r²SCAN run on orthorhombic Mg5RhAu2 in Pbam finished: mean Bader atomic volume of magnesium = 6.2 Å³, mean Bader atomic volume of rhodium = 36.5 Å³, mean Bader atomic volume of gold = 35.9 Å³
r²SCAN run on cubic Co2NbSn in Fm-3m finished: mean Bader atomic volume of cobalt = 13.4 Å³, mean Bader atomic volume of niobium = 14.2 Å³, mean Bader atomic volume of tin = 17.5 Å³
r²SCAN run on triclinic RaH2SiP4O14 in P-1 finished: mean Bader atomic volume of radium = 29.2 Å³, mean Bader atomic volume of hydrogen = 1.3 Å³, mean Bader atomic volume of silicon = 2.4 Å³, mean Bader atomic volume of phosphorus = 2.8 Å³, mean Bader atomic volume of oxygen = 15.4 Å³
r²SCAN run on hexagonal TmZnAl in P63/mmc finished: mean Bader atomic volume of thulium = 16.8 Å³, mean Bader atomic volume of zinc = 24.2 Å³, mean Bader atomic volume of aluminum = 18.1 Å³
r²SCAN run on hexagonal LuGaO3 in P63/mmc finished: mean Bader atomic volume of lutetium = 11.5 Å³, mean Bader atomic volume of gallium = 8.3 Å³, mean Bader atomic volume of oxygen = 13.3 Å³
r²SCAN run on Ag6Ga3Al2 in R-3m finished: mean Bader atomic volume of silver = 18.5 Å³, mean Bader atomic volume of gallium = 16.2 Å³, mean Bader atomic volume of aluminum = 12.7 Å³
r²SCAN run on rhombohedral YRh2Ga in R-3m finished: mean Bader atomic volume of yttrium = 15.2 Å³, mean Bader atomic volume of rhodium = 20.1 Å³, mean Bader atomic volume of gallium = 13.5 Å³
r²SCAN run on monoclinic Sc2Hf4C3S3 in C2/c finished: mean Bader atomic volume of scandium = 9.7 Å³, mean Bader atomic volume of hafnium = 12.3 Å³, mean Bader atomic volume of carbon = 15.5 Å³, mean Bader atomic volume of sulfur = 21.5 Å³
r²SCAN run on hexagonal BaSrPt2 in P-6m2 finished: mean Bader atomic volume of barium = 27.8 Å³, mean Bader atomic volume of strontium = 20.9 Å³, mean Bader atomic volume of platinum = 33.8 Å³
r²SCAN+rVV10 run on monoclinic C14H14Cl2N4Zn in P21 finished: mean Bader atomic volume of zinc = 11.7 Å³, mean Bader atomic volume of carbon = 10.2 Å³, mean Bader atomic volume of nitrogen = 11.3 Å³, mean Bader atomic volume of hydrogen = 6.2 Å³, mean Bader atomic volume of chlorine = 34.1 Å³
r²SCAN+rVV10 run on Rb4YNp3Se8 in R-3m finished: mean Bader atomic volume of rubidium = 28.5 Å³, mean Bader atomic volume of yttrium = 15.7 Å³, mean Bader atomic volume of neptunium = 22.5 Å³, mean Bader atomic volume of selenium = 38.6 Å³
r²SCAN run on tetragonal CaVRh2 in P4/mmm finished: mean Bader atomic volume of calcium = 12.9 Å³, mean Bader atomic volume of vanadium = 9.5 Å³, mean Bader atomic volume of rhodium = 21.9 Å³
r²SCAN+rVV10 run on triclinic C14H11ClN4O2S in P-1 finished: mean Bader atomic volume of carbon = 10.1 Å³, mean Bader atomic volume of hydrogen = 5.5 Å³, mean Bader atomic volume of oxygen = 17.4 Å³, mean Bader atomic volume of nitrogen = 15.1 Å³, mean Bader atomic volume of sulfur = 5.8 Å³, mean Bader atomic volume of chlorine = 29.6 Å³
r²SCAN+rVV10 run on orthorhombic lead sulphide in Pnma finished: mean Bader atomic volume of lead = 24.8 Å³, mean Bader atomic volume of sulfur = 27.6 Å³
r²SCAN+rVV10 run on BaGa2SnSe6 in C2/c finished: mean Bader atomic volume of barium = 27.7 Å³, mean Bader atomic volume of gallium = 14.5 Å³, mean Bader atomic volume of tin = 20.9 Å³, mean Bader atomic volume of selenium = 34.8 Å³
r²SCAN+rVV10 run on monoclinic RbTl2TaI8 in P2/m finished: mean Bader atomic volume of rubidium = 31.1 Å³, mean Bader atomic volume of thallium = 32.6 Å³, mean Bader atomic volume of tantalum = 14.5 Å³, mean Bader atomic volume of iodine = 49.2 Å³
r²SCAN+rVV10 run on monoclinic C14H10MnN6Ni in C2/m finished: mean Bader atomic volume of manganese = 9.8 Å³, mean Bader atomic volume of nickel = 11.8 Å³, mean Bader atomic volume of carbon = 11.4 Å³, mean Bader atomic volume of nitrogen = 18.2 Å³, mean Bader atomic volume of hydrogen = 6.7 Å³
r²SCAN+rVV10 run on triclinic ZnIn2TeSe3 in P1 finished: mean Bader atomic volume of zinc = 15.4 Å³, mean Bader atomic volume of indium = 21.7 Å³, mean Bader atomic volume of tellurium = 39.7 Å³, mean Bader atomic volume of selenium = 33.7 Å³
r²SCAN run on monoclinic Sr4RhGe in C2/c finished: mean Bader atomic volume of strontium = 26.5 Å³, mean Bader atomic volume of rhodium = 41.7 Å³, mean Bader atomic volume of germanium = 56.6 Å³
r²SCAN run on rhombohedral Sr2Ca(AsO4)2 in R-3m finished: mean Bader atomic volume of strontium = 15.9 Å³, mean Bader atomic volume of calcium = 13.0 Å³, mean Bader atomic volume of arsenic = 7.3 Å³, mean Bader atomic volume of oxygen = 14.6 Å³
r²SCAN+U run on cubic LaVF6 in Fm-3m finished: mean Bader atomic volume of lanthanum = 19.7 Å³, mean Bader atomic volume of vanadium = 7.8 Å³, mean Bader atomic volume of fluorine = 17.2 Å³
r²SCAN+U run on K2BiPuO6 in Fm-3m finished: mean Bader atomic volume of potassium = 18.7 Å³, mean Bader atomic volume of bismuth = 16.6 Å³, mean Bader atomic volume of plutonium = 13.1 Å³, mean Bader atomic volume of oxygen = 15.4 Å³
r²SCAN run on orthorhombic Mn2Pd5Au in Pbam finished: mean Bader atomic volume of manganese = 10.9 Å³, mean Bader atomic volume of palladium = 16.2 Å³, mean Bader atomic volume of gold = 18.4 Å³
r²SCAN+rVV10 run on tetragonal Ag2ScInSe4 in I-4 finished: mean Bader atomic volume of silver = 23.8 Å³, mean Bader atomic volume of scandium = 12.7 Å³, mean Bader atomic volume of indium = 20.8 Å³, mean Bader atomic volume of selenium = 34.5 Å³